Computed values

At the r2SCAN level, a neutral tin monovacancy in Cu$_{3}$Sn (I4/mmm) (32 atoms/cell) (remark: doubtful) shows a density of states within about 0.4 eV of the Fermi energy of 0.230 states/eV per atom. At the SOGGA11 level, NiO$_{6}$PbTl$_{2}$ (C2) shows a density of states within about 0.4 eV of the Fermi energy of 0.566 states/eV per atom. According to PBEsol, iridium monoboride (IrB) (P6$_{3}$/mmc) has a density of states within about 0.4 eV of the Fermi energy of 0.147 states/eV per atom. According to r2SCAN, vanadium incorporated on the chromium sublattice in CrFeY$_{2}$ (R3m) (on 1 of 7 sublattice sites) has a density of states within about 0.4 eV of the Fermi energy of 1.094 states/eV per atom. At the PBEsol level, lead incorporated on the molybdenum sublattice in Al$_{5}$Mo (C2/c) (on 1 of 6 sublattice sites) shows a density of states within about 0.4 eV of the Fermi energy of 0.376 states/eV per atom. According to r2SCAN+SOC, a neutral Ge vacancy in CaAu2GaGe (P4/nmm) (30-atom cell) has a density of states within about 0.4 eV of the Fermi energy of 0.403 states/eV per atom. At the r2SCAN level, strontium incorporated on the yttrium sublattice in Rh$_{3}$Y$_{2}$Zr (P-3m1) (on 1 of 12 sublattice sites) shows a density of states within about 0.4 eV of the Fermi energy of 0.550 states/eV per atom. According to r2SCAN, a neutral manganese monovacancy (next to 4 Ir and 4 Mn) in AlIrMn$_{2}$ (F-43m) (32 atoms/cell) has a density of states within about 0.4 eV of the Fermi energy of 0.335 states/eV per atom, a spin polarization near the Fermi level of 19.94 %, a total spin moment m$_{s}$ of the cell of 57.59 μB and a largest on-site spin moment of 3.940 μB. According to SOGGA11, magnesium incorporated on the nickel sublattice in nickel disilicide (NiSi$_{2}$) (Fm-3m) (on 1 of 16 sublattice sites) (remark: doubtful) has a density of states within about 0.4 eV of the Fermi energy of 0.353 states/eV per atom. According to r2SCAN+rVV10, a neutral aluminum monovacancy in AlCu$_{3}$Sc$_{2}$ (P6$_{3}$/mmc) (36 atoms/cell) (remark: doubtful: the average over energy may be far from the value at the Fermi level itself, and can even change the other way) has a density of states within about 0.4 eV of the Fermi energy of 0.694 states/eV per atom. At the LDA level, Ge$_{5}$Sb$_{3}$ (Pm-3m) (remark: doubtful) shows a density of states within about 0.4 eV of the Fermi energy of 0.476 states/eV per atom, an arithmetic mean of the Voigt and Reuss shear moduli of 35.87 GPa, a polycrystalline Young's modulus (Hill) of 92.23 GPa, a Poisson's ratio ν$_{H}$ in the Hill approximation of 0.286, an isotropic aggregate V$_{P}$ of 4.182 km/s and an isotropic aggregate V$_{S}$ of 2.291 km/s. At the r2SCAN+rVV10 level, Bi substituting for Si in Hf3Si2 (P4/mbm) (1 in 12) shows a density of states within about 0.4 eV of the Fermi energy of 0.583 states/eV per atom. At the r2SCAN level, Bi$_{2}$FeZr$_{6}$ (P31m) shows a density of states within about 0.4 eV of the Fermi energy of 0.915 states/eV per atom. At the LDA level, La$_{2}$Ni$_{3}$P$_{4}$ (P-4m2) shows a density of states within about 0.4 eV of the Fermi energy of 0.399 states/eV per atom. At the PBEsol level, Ba2Zn2GeSn (P-6m2) shows a density of states within about 0.4 eV of the Fermi energy of 0.409 states/eV per atom. According to PBEsol, BaMgCuAs2 (I-4m2) has a density of states within about 0.4 eV of the Fermi energy of 0.430 states/eV per atom. At the HSEsol level, oxygen incorporated on the nitrogen sublattice (site 2 of 3) in MoN$_{6}$Nb$_{2}$Zr$_{3}$ (P-6m2) (O doping level: 4.17%) shows a density of states within about 0.4 eV of the Fermi energy of 0.312 states/eV per atom. According to r2SCAN, aluminum incorporated on the silicon sublattice (site 4 of 5) in Si$_{5}$Sn$_{3}$ (P3m1) (Al doping level: 5%) has a density of states within about 0.4 eV of the Fermi energy of 0.108 states/eV per atom. At the LDA level, palladium incorporated on the platinum sublattice in CoPt$_{3}$Se$_{8}$ (R-3m) (Pd doping level: 8.33%) shows a density of states within about 0.4 eV of the Fermi energy of 0.431 states/eV per atom. According to r2SCAN, Cu$_{4}$Ti (Pnma) has a density of states within about 0.4 eV of the Fermi energy of 0.394 states/eV per atom. According to PBEsol, Ba$_{4}$CaO$_{12}$Ta$_{3}$ (Im-3m) has a density of states within about 0.4 eV of the Fermi energy of 0.234 states/eV per atom, an arithmetic mean of the Voigt and Reuss shear moduli of 85.40 GPa, a polycrystalline Young's modulus (Hill) of 216.5 GPa, an elastic modulus C$_{11}$ of 303.1 GPa, an elastic modulus C$_{12}$ of 81.40 GPa and an elastic modulus C$_{44}$ of 71.66 GPa. At the PBEsol level, titanium incorporated on the manganese sublattice in a sheet of AsMnSe$_{4}$ (Ti doping level: 25%) shows a density of states within about 0.4 eV of the Fermi energy of 0.354 states/eV per atom, a spin polarization near the Fermi level of 2.41 %, a total spin moment m$_{s}$ of the cell of 6.498 μB and a largest on-site spin moment of 2.534 μB. At the HSE06 level, a neutral calcium-on-strontium antisite defect (site 2 of 2) in Ca$_{4}$Sr$_{3}$Zn (P4/mmm) (32 atoms/cell) shows a density of states within about 0.4 eV of the Fermi energy of 0.929 states/eV per atom. According to HSE06, a neutral tin monovacancy in As$_{3}$SnZn$_{2}$ (Cc) (36 atoms/cell) has a density of states within about 0.4 eV of the Fermi energy of 0.292 states/eV per atom.